DFT results

r²SCAN gives Sn3GeSi8 (Cm) (-1.5% uniaxial strain along [001]) a distance from tin to the furthest atom in its first coordination sphere of 2.722 Å and an average lateral strain of 0.277 %. HSE06+D3 gives SnS2 (#14) ((100)-plane biaxial strain: -2%) a distance from tin to the furthest atom in its first coordination sphere of 2.413 Å and a strain component in the direction normal to (100) of 1.044 %. r²SCAN gives MoSn3S6Se2 (#12) (at a pressure of 2 GPa) a distance from tin to the furthest atom in its first coordination sphere of 2.686 Å and a ΔV/V0 of -4.495 %. r²SCAN+rVV10 predicts that HfSnPt2Se8 (#10) ((001)-plane biaxial strain: -1.5%) has a distance from tin to the furthest atom in its first coordination sphere of 2.682 Å and a strain component in the direction normal to (001) of 1.730 %. r²SCAN predicts that Si6CSn4Ge (#1) ((010)-plane biaxial strain: -1%) has a distance from tin to the furthest atom in its first coordination sphere of 2.642 Å and a strain component in the direction normal to (010) of 0.521 %. r²SCAN+rVV10 predicts that Sn2PtSe6 (#12) ((001)-plane biaxial strain: -2%) has a distance from tin to the furthest atom in its first coordination sphere of 2.712 Å and a strain component in the direction normal to (001) of 1.778 %. GGA-PBEsol gives Co3Cu3Sn2 (Pmmm) (+2% uniaxial strain along [010]) a distance from tin to the furthest atom in its first coordination sphere of 2.692 Å and an average lateral strain of -0.681 %. r²SCAN gives CuSn2Te3 (#71) a distance from tin to the furthest atom in its first coordination sphere of 3.125 Å. r²SCAN predicts that ordered Sn0.75Ge0.25Te (#13) (-1.5% [001] uniaxial strain) has a distance from tin to the furthest atom in its first coordination sphere of 3.384 Å and an average lateral strain of 0.356 %. r²SCAN+D3(BJ) gives HfSn2Te6 (#12) (-1% [001] uniaxial strain) a distance from tin to the furthest atom in its first coordination sphere of 3.022 Å. HSE gives K3AuSn4 (#59) (at a pressure of 2 GPa) a distance from tin to the furthest atom in its first coordination sphere of 3.127 Å and a ΔV/V0 of -9.931 %. r²SCAN predicts that Cd4SnSiO8 (P2/m) (at 1.5 GPa) has a distance from tin to the furthest atom in its first coordination sphere of 2.072 Å and a ΔV/V0 of -0.907 %.